Computed values

At the AM05 level, TaWCo4 (#65) (lattice parameters set to TaWMo4 values) shows a density of states within about 0.2 eV of the Fermi level of 1.338 states/eV per atom, a spin polarisation near the Fermi level of -48.46 % and a largest spin moment on one atom of 0.950 μB.
According to DFT-HSE06, LuIrCoIn (F-43m) has a density of states within about 0.2 eV of the Fermi level of 0.158 states/eV per atom, a mean Fermi velocity of 3.890 10⁵ m/s, a shear modulus (Hill average) of 88.74 GPa, a Young's modulus (Hill average) of 223.4 GPa, an elastic constant C11 of 247.8 GPa and an elastic constant C12 of 107.8 GPa.
According to SOGGA11, chalcopyrite ZnSiP2 (#122) (+0.5% (001) biaxial strain) has a volume of 19 Å³/atom.
According to DFT-PBEsol, YLuH4 (#129) (2/2 superlattice) has a density of states within about 0.4 eV of the Fermi level of 0.206 states/eV per atom, a shear modulus (Hill average) of 57.61 GPa, a Young's modulus (Hill average) of 143.1 GPa, a Poisson's ratio (Hill average) of 0.242, a longitudinal speed of sound in a polycrystal of 4.960 km/s and a transverse speed of sound in a polycrystal of 2.893 km/s.